With DFT-r2SCAN, we obtain for recoil-free γ-ray resonance absorption by iridium-193 in AuIrSr5 in C2/c an isomer shift against Ir metal (Ir) of 2.99 mm/s. With DFT-r2SCAN, we obtain for the 193Ir Mössbauer spectrum of Ti6IrGa in Pm-3 an isomer shift against Ir metal (Ir) of 1.82 mm/s and a quadrupole splitting (Ir) of 0.00 mm/s. With DFT-r2SCAN, we obtain for the 193Ir Mössbauer spectrum of Y2NiIr3 in R-3m an isomer shift against Ir metal (Ir) of 1.20 mm/s. With DFT-r2SCAN, we obtain for recoil-free γ-ray resonance absorption by iridium-193 in As2IrSc6 in P-62m an isomer shift against Ir metal (Ir) of 2.59 mm/s. With DFT-r2SCAN, we obtain for recoil-free γ-ray resonance absorption by iridium-193 in IrSn4Zn in C2/m an isomer shift against Ir metal (Ir) of -0.95 mm/s. Calculations on recoil-free γ-ray resonance absorption by iridium-193 in BiIrO4 in C2/c with DFT-r2SCAN yield an isomer shift against Ir metal (Ir) of -0.24 mm/s. Calculations on recoil-free γ-ray resonance absorption by iridium-193 in Ga3Ir4Zr in P4/mmm with DFT-r2SCAN yield an isomer shift against Ir metal (Ir) of -0.47 mm/s. With DFT-r2SCAN, we obtain for recoil-free γ-ray resonance absorption by iridium-193 in CHf3Ir in Cmcm an isomer shift against Ir metal (Ir) of 2.03 mm/s. With DFT-r2SCAN, we obtain for recoil-free γ-ray resonance absorption by iridium-193 in Ir2MnZr in P4/mmm an isomer shift against Ir metal (Ir) of 0.77 mm/s. With r2SCAN+rVV10, we obtain for recoil-free γ-ray resonance absorption by iridium-193 in IrNiSe4 in P2/m an isomer shift against Ir metal (Ir) of -0.45 mm/s. Calculations on recoil-free γ-ray resonance absorption by iridium-193 in IrPt2Sn3Y3 in P-62m with DFT-r2SCAN yield an isomer shift against Ir metal (Ir) of 0.15 mm/s. Calculations on recoil-free γ-ray resonance absorption by iridium-193 in CoIrTiZr in F-43m with DFT-r2SCAN yield an isomer shift against Ir metal (Ir) of 2.15 mm/s and a quadrupole splitting (Ir) of 0.00 mm/s. With DFT-r2SCAN, we obtain for recoil-free γ-ray resonance absorption by iridium-193 in CaInIrSn in C2/m an isomer shift against Ir metal (Ir) of 0.05 mm/s. With DFT-r2SCAN, we obtain for recoil-free γ-ray resonance absorption by iridium-193 in In4IrNiSc2 in Amm2 an isomer shift against Ir metal (Ir) of 0.15 mm/s. With DFT-r2SCAN, we obtain for recoil-free γ-ray resonance absorption by iridium-193 in IrNbTa6 in Cmmm an isomer shift against Ir metal (Ir) of 1.17 mm/s. Calculations on the 193Ir Mössbauer spectrum of IrZn15 in P-6m2 with DFT-r2SCAN yield an isomer shift against Ir metal (Ir) of -1.07 mm/s. Calculations on recoil-free γ-ray resonance absorption by iridium-193 in AlIr3Pu2 in R-3m with DFT-r2SCAN yield an isomer shift against Ir metal (Ir) of 0.80 mm/s. With DFT-r2SCAN, we obtain for the 193Ir Mössbauer spectrum of Sc5Mg2Ir2Pd in P4/mbm an isomer shift against Ir metal (Ir) of 2.84 mm/s. Calculations on recoil-free γ-ray resonance absorption by iridium-193 in Ba2CoGa6Ir in R-3m with DFT-r2SCAN yield an isomer shift against Ir metal (Ir) of 0.07 mm/s. With DFT-r2SCAN, we obtain for the 193Ir Mössbauer spectrum of MgNbRuIr in F-43m an isomer shift against Ir metal (Ir) of 0.89 mm/s and a quadrupole splitting (Ir) of 0.00 mm/s. Calculations on recoil-free γ-ray resonance absorption by iridium-193 in HfIrMgNi in F-43m with DFT-r2SCAN yield an isomer shift against Ir metal (Ir) of 1.78 mm/s and a quadrupole splitting (Ir) of 0.00 mm/s. With DFT-r2SCAN, we obtain for recoil-free γ-ray resonance absorption by iridium-193 in Ge2IrPtZn4 in P-6m2 an isomer shift against Ir metal (Ir) of -0.02 mm/s. With DFT-r2SCAN, we obtain for recoil-free γ-ray resonance absorption by iridium-193 in CuGdIr in Imma an isomer shift against Ir metal (Ir) of 0.96 mm/s. With DFT-r2SCAN, we obtain for the 193Ir Mössbauer spectrum of FeIr in I41/amd an isomer shift against Ir metal (Ir) of 0.69 mm/s.